First-principles data

At the r²SCAN+U level, Ba2FeScO5 (space group P21/m) (at 600 K) shows a cubic anharmonic force as a percentage of the harmonic force at classical thermal displacements of 24, a percentage contribution of four-phonon processes to the scattering of heat-carrying phonons of 17 and a percentage contribution of tunneling to thermal conductivity of 37.